crystal	symmetry	system	theory	remark	result
Ce₂Se₂BrCl	No. 115	1/1 superlattice	PBEsol+SOC	doubtful: differences from other cells or methods may come from unequal k-meshes, smearings or other settings	N(E) within ~0.4 eV of EF 2.379 states/eV per atom; max. atomic spin moment ms 0.865 Bohr magnetons; largest magnitude of the atomic orbital moment μL 1.072 Bohr magnetons
InCrFBr2	P4/mmm	-	DFT-PBEsol	-	N(E) within ~0.4 eV of EF 0.174 states/eV per atom; spin polarization around the Fermi energy 97.54 %; G_VRH 21.63 GPa; Young's modulus (Voigt–Reuss–Hill average) 56.38 GPa; elastic constant C11 79.54 GPa; elastic constant C12 23.22 GPa
NbMoWAl	No. 123	2/2 superlattice	rev-vdW-DF2	-	N(E) within ~0.4 eV of EF 0.838 states/eV per atom
Nb₆GeSb	No. 200	1/1 superlattice	DFT-PBEsol	-	N(E) within ~0.4 eV of EF 1.003 states/eV per atom; G_VRH 70.48 GPa; Young's modulus (Voigt–Reuss–Hill average) 187.8 GPa; frequency of the highest optical mode at Γ in the computed cell 217.2 cm^-1; ν (Hill average) 0.333; isotropic aggregate VP 5.586 km s⁻¹
AuCuAgS₂	No. 123	1/1 superlattice	DFT-r2SCAN	-	N(E) within ~0.4 eV of EF 0.210 states/eV per atom
Hf2Zr2FeCoNi2	Amm2	2 + 2 superlattice	r2SCAN+rVV10	-	N(E) within ~0.4 eV of EF 0.790 states/eV per atom
PdAu	Pm-3m	1 + 1 superlattice	DFT-HSE06	doubtful: the average over energy may be far from the value at the Fermi level itself, and can even change the other way	N(E) within ~0.4 eV of EF 0.496 states/eV per atom
LaYMgAl	No. 99	-	DFT-PBEsol	-	N(E) within ~0.4 eV of EF 0.780 states/eV per atom